DFT results

Within EAM (force field), Co2Pt3Ni (C2/m, No. 12) (under biaxial strain of -0.5% in the (001) plane) is found to have a mean atomic volume of 13 Å³/atom.
Within GGA-PBE, Zr2NCl (P-6m2, No. 187) (+2.4% (0001) biaxial strain, out-of-plane dimension fixed) is found to have a N(E) within ~0.2 eV of E_F of 0.441 states/eV per atom, a ⟨v_F⟩ of 3.559 10⁵ m/s, an energy difference ΔE with respect to the unstrained lattice of 18.64 meV per atom and an average of the two in-plane principal stresses (tension taken as positive) of 7.896 GPa.
MgPbBi2 (P4/mmm, No. 123) (+2.4% (001) biaxial strain, out-of-plane dimension fixed) was studied in GGA-PBEsol, where its average nearest-neighbour interatomic distance equals 3.298 Å, its shortest Pb nearest-neighbour distance equals 3.470 Å and its maximum first-shell Pb–neighbour separation r_max equals 3.485 Å.
Within LAK, LiYAuP2 (Pmmm) is found to have a N(E) within ~0.2 eV of E_F of 0.361 states/eV per atom.
Within SevenNet-0 (machine-learned potential), RbMnSb (P4/nmm, No. 129) (under biaxial strain of +3% in the (001) plane) is found to have an energy difference ΔE with respect to the unstrained lattice of 5.928 meV per atom and an average of the two in-plane principal stresses (tension taken as positive) of 0.811 GPa.
Within GGA-PBEsol, SrPbTi2O6 (P4/mmm, No. 123) (under biaxial strain of -2% in the (001) plane) is found to have an orientationally averaged effective hole mass (harmonic average) of 0.744 m_0, an energy difference ΔE with respect to the unstrained lattice of 12.33 meV per atom and an average of the two in-plane principal stresses (tension taken as positive) of -8.264 GPa.
Within GGA-PBEsol, KCdI3 (Pm-3m) (at 8 GPa) is found to have a mean atomic volume of 33 Å³/atom.
Within MEAM (force field), NiCu3 (R-3m, No. 166) (under biaxial strain of +0.5% in the (0001) plane) is found to have a mean atomic volume of 12 Å³/atom.
Ga2AlN3 (P3m1, No. 156) (at 3 GPa) was studied in PW91, where its effective mass of electrons equals 0.24 m_0.
Within r²SCAN, RuCo2NiSi8 (Pmmm, No. 47) (remark: doubtful: it includes the strain energy of another functional's geometry) is found to have a formation energy from the elements of -0.4 eV/atom.
Within optB88-vdW, InGaNSb (R3m) is found to have a bulk modulus K of 61 GPa.
Within LDA, wurtzite Si0.5Ge0.5 is found to have a mean atomic volume of 21 Å³/atom.
Within GGA-PBE, Ga4NP3 (P-4m2, No. 115) (shear strain of +6.75% between the [100] and [001] directions) is found to have a lowest optical phonon frequency at Γ (imaginary shown as negative) of 83.01 cm^-1.
CuGaAl (Fmmm, No. 69) (+3% (001) biaxial strain, out-of-plane dimension fixed) was studied in GGA-PBE, where its N(E) within ~0.2 eV of E_F equals 0.354 states/eV per atom.
Within PET-OMAD-S (machine-learned potential), cubic BaSnO3 (Pm-3m) is found to have a G_Hill of 94.56 GPa, a polycrystalline Young's modulus (Hill) of 233.2 GPa, a second-order elastic constant C11 of 275.6 GPa, a second-order elastic constant C12 of 80.78 GPa, a second-order elastic constant C44 of 92.69 GPa and an isotropic Poisson ratio (VRH) of 0.233. As measured, it has a shear modulus of 99.9 GPa (ceramic, 298 K, 95% dense), a Young's modulus of 244 GPa (ceramic, 298 K, 95% dense) and a Poisson's ratio of 0.22 (cubic, ceramic, 298 K, about 95% dense, derived from measured E and G).
BaPbZr2O6 (Pmm2, No. 25) was studied in rVV10 (remark: doubtful), where its effective mass of electrons equals 0.86 m_0.